When a missing Sn atom (VSn) in ordered ZnSn0.5Si0.5N2 (Pmn21) is calculated with HSE06 hybrid DFT, the ε(3+/2+) − Ev is 0.78 eV, the Ec − ε(3+/2+) is 1.77 eV, the ε(1-/2-) − Ev is 1.57 eV, the Ec − ε(1-/2-) is 0.98 eV, the ε(2-/3-) − Ev is 2.06 eV and the Ec − ε(2-/3-) is 0.50 eV.
When In vacancy in Cs2RbInP2 (Ibam) is calculated with HSE06 hybrid DFT, the ε(3+/2+) − Ev is 0.19 eV, the Ec − ε(3+/2+) is 1.37 eV, the ε(2+/1+) − Ev is 0.57 eV and the Ec − ε(2+/1+) is 0.99 eV.
We ran HSE06 hybrid DFT on C12H12O6P2Pb (C2/c) and found that its theoretical energy band gap of an isolated layer is 5.38 eV.
We ran r2SCAN meta-GGA on Y3SiS2 (011) (Immm) (outermost layer a half-occupied layer of Y, subsurface S, Y and Si) and found that its work function is 1.85 eV.